Calculated properties

Cl substituting for S (site 5 of 8) in Cd3ZnS4 (P3m1) (1 in 24) was studied in PBEsol, where its theoretical widest band gap in the vicinity of the Fermi level equals 0.862 eV and its theoretical energy gap between occupied and unoccupied states equals 0.000 eV.

Within PBEsol, the Cl(I) defect in trigonal I6PbTh (P-31c) (1 out of 24) is found to have a theoretical widest band gap in the vicinity of the Fermi level of 2.257 eV and a theoretical energy gap between occupied and unoccupied states of 2.257 eV.

monoclinic Ca6Cs6I17Se (Cm) was studied in r2SCANh, where its theoretical widest band gap in the vicinity of the Fermi level equals 2.728 eV, its theoretical energy gap between occupied and unoccupied states equals 1.782 eV and its highest spin moment of any atom equals 0.724 Bohr magnetons.

The Ba(Sr) defect (site 1 of 2) in pseudowollastonite-type O3SiSr (1 out of 6) was studied in r2SCANh, where its theoretical widest band gap in the vicinity of the Fermi level equals 6.097 eV and its theoretical energy gap between occupied and unoccupied states equals 6.097 eV.